Within AMSET without the carriers' screening of phonons (r2SCAN's bands fitted to HSE06's, with spin-orbit coupling), cubic antiperovskite Ca$_3$PN is found to have a mobility of holes at 600 K by AMSET of 15 cm²/(V s), a peak power factor with holes at 600 K by AMSET of 6.6 μW/(cm K²), a Seebeck coefficient with 10¹⁹ holes per cm³ at 600 K by AMSET of 343 μV/K, a peak figure of merit with holes at 600 K for an assumed lattice of 0.30, a mobility of holes at 600 K by AMSET along the second-best axis of 15 cm²/(V s) and a rate at which polar phonons scatter holes in the pure crystal at 600 K of 232.5 per ps.
RuGa2 [Fddd] (temperature: 600, bands: hse06, carriers: holes, doping: 19) was studied in AMSET (r2SCAN's bands fitted to HSE06's, with spin-orbit coupling), where its mobility of holes at 600 K by AMSET equals 222 cm²/(V s), its mobility of holes at 600 K by AMSET along the second-best axis equals 164 cm²/(V s), its share of polar phonons in the pure crystal's scattering of holes at 600 K equals 98 %, its rate at which polar phonons scatter holes in the pure crystal at 600 K equals 38.0 per ps, its mobility with 10¹⁹ holes per cm³ at 600 K by AMSET equals 312 cm²/(V s) and its conductivity with 10¹⁹ holes per cm³ at 600 K by AMSET equals 500 S/cm.
ordered CdSiAs$_{0.5}$P$_{1.5}$ [C2, No. 5] was studied in AMSET without the carriers' screening of phonons (r2SCAN's bands fitted to HSE06's, with spin-orbit coupling), where its mobility of holes at 600 K by AMSET equals 57 cm²/(V s), its peak power factor with holes at 600 K by AMSET equals 23.7 μW/(cm K²), its Seebeck coefficient with 10¹⁹ holes per cm³ at 600 K by AMSET equals 369 μV/K, its peak figure of merit with holes at 600 K for an assumed lattice equals 0.69, its mobility of holes at 600 K by AMSET along the second-best axis equals 49 cm²/(V s) and its rate at which polar phonons scatter holes in the pure crystal at 600 K equals 51.3 per ps.
ordered CdSnSb$_{0.5}$P$_{1.5}$ [C2, No. 5] was studied in AMSET without the carriers' screening of phonons (r2SCAN's bands fitted to HSE06's, with spin-orbit coupling), where its mobility of holes at 600 K by AMSET equals 81 cm²/(V s), its Seebeck coefficient with 10¹⁹ holes per cm³ at 600 K by AMSET equals 370 μV/K, its mobility of holes at 600 K by AMSET along the second-best axis equals 75 cm²/(V s), its rate at which polar phonons scatter holes in the pure crystal at 600 K equals 38.0 per ps, its share of polar phonons in the pure crystal's scattering of holes at 600 K equals 89 % and its conductivity with 10¹⁹ holes per cm³ at 600 K by AMSET equals 91 S/cm.
Within AMSET without the carriers' screening of phonons (r2SCAN's bands fitted to HSE06's, with spin-orbit coupling), BeHg$_3$Te$_4$ [I-42m, No. 121] (temperature: 600, bands: hse06, carriers: holes, doping: 19) is found to have a mobility of holes at 600 K by AMSET of 30 cm²/(V s), a mobility of holes at 600 K by AMSET along the second-best axis of 28 cm²/(V s), a share of polar phonons in the pure crystal's scattering of holes at 600 K of 95 %, a rate at which polar phonons scatter holes in the pure crystal at 600 K of 118.3 per ps, a mobility with 10¹⁹ holes per cm³ at 600 K by AMSET of 27 cm²/(V s) and a conductivity with 10¹⁹ holes per cm³ at 600 K by AMSET of 44 S/cm.
Within AMSET, without screening, in r2SCAN with spin-orbit coupling, BiSr$_4$NTe [P4/nmm, No. 129] (temperature: 600, carriers: holes, doping: 19) is found to have a mobility of holes at 600 K by AMSET of 5 cm²/(V s), a Seebeck coefficient with 10¹⁹ holes per cm³ at 600 K by AMSET of 398 μV/K and a peak power factor with holes at 600 K by AMSET of 4.0 μW/(cm K²).
Within AMSET, without screening, in r2SCAN with spin-orbit coupling, hexagonal antiperovskite BiBa$_3$N (temperature: 600, carriers: holes, doping: 19) is found to have a mobility of holes at 600 K by AMSET of 27 cm²/(V s), a Seebeck coefficient with 10¹⁹ holes per cm³ at 600 K by AMSET of 277 μV/K and a peak power factor with holes at 600 K by AMSET of 4.6 μW/(cm K²).
Tl$_2$GeS$_3$ [P-1, No. 2] (temperature: 600, carriers: holes, doping: 19) was studied in AMSET, without screening, in r2SCAN with spin-orbit coupling, where its mobility of holes at 600 K by AMSET equals 2 cm²/(V s), its Seebeck coefficient with 10¹⁹ holes per cm³ at 600 K by AMSET equals 481 μV/K and its peak power factor with holes at 600 K by AMSET equals 4.4 μW/(cm K²).